{"formula": "Si(001) surface with 1 B, 4 P and 1 H atoms added (configuration 149515)", "xc": "PBEsol", "E − E_start [eV]": 0.42}